DFT results

When CdAl2SnAs4 in #31 is calculated with r²SCAN+rVV10, the mass density is 4.83 g cm⁻³, the energy relative to competing phases is 16 meV/atom and the cohesive energy E_c is 3.44 eV atom⁻¹.
We ran r²SCAN+rVV10 on NiTiB6N6F6 in #147 and found that its magnetization M is 0.00 Bohr magnetons per atom.
We ran r2SCAN meta-GGA on LaYCrO6 in #129 and found that its mean atomic volume is 16.2 Å3/atom.
When CsGaTe2 in #186 is calculated with r²SCANh, the calculated electronic band gap is 1.77 eV.
We ran r2SCAN meta-GGA on the (102) facet of ordered ZnSn0.5Ge0.5P2 in #82 and found that its surface energy is 0.89 J m⁻².
When Y4MnN5 in #12 is calculated with r²SCAN+U, the mass density is 5.88 g cm⁻³ and the energy relative to competing phases is 13 meV/atom.
We ran r2SCAN meta-GGA on ScRh3O6 in #7 and found that its heat of formation is -1.62 eV atom⁻¹.
We ran r2SCAN meta-GGA on Cu2Be2O5 in #5 (remark: the magnetic order is undecided) and found that its magnetization M is 0.16 Bohr magnetons per atom.
We ran HSE06 hybrid DFT on BeSiAsP in #9 and found that its calculated electronic band gap is 1.71 eV.
When SbAsSe4 in #1 is calculated with r²SCAN+rVV10, the heat of formation is -0.14 eV atom⁻¹.
When Ca2TaTe4 in #71 is calculated with r2SCAN meta-GGA, the heat of formation is -0.98 eV atom⁻¹.
When AlVSiBO6 in P21/c is calculated with r²SCAN+U, the mean atomic volume is 8.9 Å3/atom.
We ran r2SCAN meta-GGA on LiTlCd2FeS4 in #156 and found that its mass density is 4.98 g cm⁻³ and its cohesive energy E_c is 3.20 eV atom⁻¹.
When Sc2AlN3 in #62 is calculated with r2SCAN meta-GGA, the heat of formation is -1.60 eV atom⁻¹.
We ran r2SCAN meta-GGA on YPO4 in #62 and found that its magnetization M is 0.00 Bohr magnetons per atom.
We ran r2SCAN meta-GGA on Li5MgMn2N3S in #7 and found that its heat of formation is -0.78 eV atom⁻¹.